Simulation summary

At the DFT-LDA level, a two-dimensional (2D) nanosheet of MgO$_{6}$Si$_{2}$Sn in R3 (1-layer slab) (remark: doubtful) shows a harmonic mean of the directional hole effective masses of 7.369 m₀.
At the HSE06 hybrid DFT level, Al$_{4}$AsCdSb$_{3}$Se in Pm shows a harmonic mean of the directional hole effective masses of 0.257 m₀ and a median energy of optical transitions of 4.481 eV.
According to TASK, Al2S2Te in C2/m has a harmonic mean of the directional hole effective masses of 0.382 m₀.
At the r2SCAN meta-GGA level, BaBiLaMgO$_{5}$ in Imm2 shows a harmonic mean of the directional hole effective masses of 1.733 m₀.
According to r2SCAN+D4, the francium copper oxide FrCuO in Cmcm has a harmonic mean of the directional hole effective masses of 0.771 m₀.
At the GGA-PBEsol level, InO$_{7}$ScSi$_{2}$ in C2 shows a harmonic mean of the directional hole effective masses of 2.221 m₀, a G$_{VRH}$ of 66.88 GPa, a modulus of elasticity (Hill average) of 176.6 GPa, a maximum phonon frequency at Γ (simulation cell) of 1127 cm-1, an enthalpy of mixing ΔH$_{mix}$ from the C2/m end members In$_{2}$Si$_{2}$O$_{7}$ and Sc$_{2}$Si$_{2}$O$_{7}$ of 3.445 meV atom⁻¹ and a ν$_{H}$ of 0.320.
At the r2SCAN meta-GGA level, a sheet of Ga2TeSe in P63mc (2 layers) shows a harmonic mean of the directional hole effective masses of 0.205 m₀.
According to r2SCAN+D3(BJ), MgCu2GeSe4 in I-42m has a harmonic mean of the directional hole effective masses of 0.272 m₀.
According to r2SCAN+rVV10, Cd$_{3}$Mg$_{2}$Se$_{2}$Te$_{3}$ in Imm2 has a harmonic mean of the directional hole effective masses of 0.359 m₀.
According to rev-vdW-DF2, S$_{2}$Sb$_{2}$Te in R$\bar{3}$m (remark: doubtful) has a harmonic mean of the directional hole effective masses of 0.437 m₀.
According to r2SCAN meta-GGA, Mg$_{4}$Pb$_{4}$S$_{3}$Se$_{4}$Te in P1 has a harmonic mean of the directional hole effective masses of 0.367 m₀ and an enthalpy of mixing ΔH$_{mix}$ from the C2/m end members MgPbSSe and MgPbTeSe of 10.40 meV atom⁻¹.
According to optB88-vdW, the barium tantalum sulfide BaTa$_{2}$S$_{6}$ in C2/m (remark: doubtful) has a harmonic mean of the directional hole effective masses of 0.553 m₀.